Q: What does ωB97X-D3(BJ) give for gaseous NbF5(PH3)⁺ (doublet, in loosely held pieces, cation of: pentafluoro(phosphine)niobium) (remark: DFT may falsely share the charge between the ion's pieces)?
A: The shortest Nb–F interatomic distance is 1.818 Å and the distance between the niobium and phosphorus atoms is 4.192 Å.

Task: estimate the ωB97X-D3(BJ) result for gaseous NbF3Cl2⁺ (doublet, cation of: dichlorotrifluoroniobium).
Answer: minimum Nb–F distance between central atom and ligand 1.789 Å, center-to-ligand d_max(Nb–F) 1.805 Å, minimum Nb–Cl distance between central atom and ligand 2.358 Å, center-to-ligand d_max(Nb–Cl) 2.404 Å, chlorine–niobium–chlorine angle 64 deg and Cl-Nb-F bond angle (min.) 86 deg

Task: estimate the ωB97X-D3(BJ) result for gaseous NbF5(NH3)⁻ (doublet, anion of: amminepentafluoroniobium).
Answer: minimum Nb–F distance between central atom and ligand 1.930 Å, center-to-ligand d_max(Nb–F) 1.998 Å, distance between the niobium and nitrogen atoms 2.343 Å, smallest F–Nb–F bond angle 89 deg, largest angle subtended at Nb by two F atoms 174 deg and F-Nb-N bond angle (min.) 79 deg